Task: estimate the hybrid DFT (HSE06) result for KAuSe (010) (Cmcm, #63) (12.2 Å thick layer).
Answer: IP 4.9 eV

Task: estimate the hybrid DFT (HSE06) result for VS (P$\bar{6}$m2, #187).
Answer: electronic density of states near the Fermi level (within about 0.4 eV) 0.550 states/eV per atom

Q: What does DFT (r2SCAN) give for Au2Cu (I4/mmm)?
A: The electronic density of states near the Fermi level (within about 0.2 eV) is 0.256 states/eV per atom and the avg. Fermi velocity v$_F$ is 11.06 10⁵ m/s.

Task: estimate the DFT (PBEsol) result for a neutral Pt-on-Fe antisite in FePt2Ni5 (Cmmm) (32-atom cell, from the pure elements).
Answer: formation energy E$_f$ 0.4 eV

Q: What does r²SCAN+SOC give for Ti$_2$VPd (Ama2, #40)?
A: The electronic density of states near the Fermi level (within about 0.4 eV) is 1.002 states/eV per atom.

Q: What does hybrid DFT (HSE06) give for LuCoH$_3$ (100) (Cmcm, #63) (7.1 Å thick layer)?
A: The electron affinity is 2.7 eV.

Task: estimate the r²SCAN+rVV10 result for GaAl$_4$As$_2$Sb$_3$ (010) (Cm, #8) (6.3 Å thick layer).
Answer: IP 5.3 eV

Q: What does TM give for a N-for-O substitution (site 1 of 4) in Ba$_2$Ta$_5$O$_9$ (P4/mmm, #123) (1-in-18 replacement) (remark: doubtful: it includes the strain energy of another functional's geometry)?
A: The substitution energy is 1.7 eV.

Task: estimate the r²SCAN+D3(BJ)-ATM result for La substituting for Sr in Sr3MoO6 (R-3) (1 in 12).
Answer: net spin magnetisation per cell 1 Bohr magnetons and maximum atom-resolved spin moment 0.542 Bohr magnetons

Q: What does DFT (PBEsol) give for Cd$_3$HgTe$_4$ (11$\bar{2}$0) (P3m1, #156) (9.2 Å thick layer)?
A: The IP is 5.3 eV.

Task: estimate the DFT (PBEsol) result for neutral F at an interstitial site in Hg$_2$STe (I$\bar{4}$2d, #122) (simulation box of 32 atoms).
Answer: computed E$_{gap}$ (HOMO-LUMO) 0.000 eV

Q: What does DFT (r2SCAN) give for La substituting for Sr (next to 3 Mg and 9 Sr) in Sr5Mg (R32) (1 in 20)?
A: The electronic density of states near the Fermi level (within about 0.4 eV) is 1.257 states/eV per atom.